Calculations on polar orthorhombic (Pca21) ZrO2 with La on 6.25% of the cation sites and compensating vacancies on 1.56% of the O sites ((001)-oriented film at -3% biaxial strain, single Zr30La2O63 special quasirandom structure) with r2SCAN+rVV10 yield a CN_eff(La) of 6.8, a mean interatomic distance from La to its bonded neighbors of 2.399 angstrom, a CN_eff(Zr) of 6.6, a mean interatomic distance from Zr to its bonded neighbors of 2.122 angstrom, a CN_eff(O) of 3.3 and a mean interatomic distance from O to its bonded neighbors of 2.124 angstrom.
With r2SCAN+rVV10, we obtain for polar orthorhombic Hf0.5Zr0.5O2 (space group Pca2_1) with 12.5% of the cations replaced by La and 12.5% by Ta (σ = 0, single SQS configuration, Hf12Zr12La4Ta4O64) (remark: the polar phase is strongly distorted) a CN_eff(La) of 7.1, a mean interatomic distance from La to its bonded neighbors of 2.394 angstrom, a CN_eff(Hf) of 6.3, a mean interatomic distance from Hf to its bonded neighbors of 2.127 angstrom, a CN_eff(Zr) of 6.3 and a mean interatomic distance from Zr to its bonded neighbors of 2.140 angstrom.
Calculations on polar orthorhombic (Pca21) HfO2 with La on 6.25% of the cation sites and compensating vacancies on 1.56% of the O sites ((111)-oriented film at +1% biaxial strain, single Hf30La2O63 special quasirandom structure) with r2SCAN+rVV10 yield a CN_eff(La) of 6.5, a mean interatomic distance from La to its bonded neighbors of 2.397 angstrom, a CN_eff(Hf) of 6.6, a mean interatomic distance from Hf to its bonded neighbors of 2.135 angstrom, a CN_eff(O) of 3.3 and a mean interatomic distance from O to its bonded neighbors of 2.140 angstrom.
With r2SCAN+rVV10, we obtain for monoclinic (P21/c) ZrO2 with La on 12.5% and Ge on 6.25% of cation sites and compensating vacancies on 3.12% of O sites (σ = 0, single SQS configuration, Zr26La4Ge2O62) a CN_eff(La) of 6.4, a mean interatomic distance from La to its bonded neighbors of 2.381 angstrom, a CN_eff(Zr) of 6.5, a mean interatomic distance from Zr to its bonded neighbors of 2.140 angstrom, a CN_eff(Ge) of 5.3 and a mean interatomic distance from Ge to its bonded neighbors of 1.892 angstrom.